Computed values

DD-RSH-CAM gives S vacancy in Rb2SrThS4 in P2/m (site 2m at 0.26 0 0.7) (remark: further charges may be stable) a trap level E_t − E_v (+2/+1) of 2.62 eV, a trap depth E_c − E_t (+2/+1) of 1.42 eV, a trap level E_t − E_v (+1/0) of 3.73 eV and a donor ionization energy (+1/0) of 0.31 eV.